[r2SCAN+rVV10] GeSi2C3 (P3m1) (remark: doubtful: it includes the strain energy of another functional's geometry): energy of formation = 0.57 eV per atom
[PBE+D3(BJ)] Na4SrSe2F2 (P4/mmm): energy of formation = -1.76 eV per atom
[GGA-PBEsol] InGaAl2O6 (Cm): energy of formation = -2.37 eV per atom
[PET-OMat-S (machine-learned potential)] WMo3Se8 (Pmm2) (remark: doubtful: it includes the strain energy of another functional's geometry): energy of formation = -0.64 eV per atom
[GGA-PBE] ScCo3P2 (P6/mmm): energy of formation = -0.77 eV per atom
[GGA-PBEsol] TiHfN2 (P-6m2) (remark: doubtful: it includes the strain energy of another functional's geometry): energy of formation = -1.75 eV per atom
[rev-vdW-DF2] Bi3Sb3Se4S2 (P3m1): energy of formation = -0.25 eV per atom
[DFT-LDA] KAgI2 (P-3m1): energy of formation = -1.12 eV per atom
[PET-OMat-S (machine-learned potential)] PtPdNi4 (R-3m): energy of formation = 0.30 eV per atom
[MACE-MPA-0 (machine-learned potential)] Cu4In3ScO8 (P2/m): energy of formation = -1.57 eV per atom
[PET-OMAD-S (machine-learned potential)] BaBC7 (Amm2): energy of formation = -0.17 eV per atom
[GGA-PBEsol] Ba3SrHf2O8 (Amm2): energy of formation = -3.29 eV per atom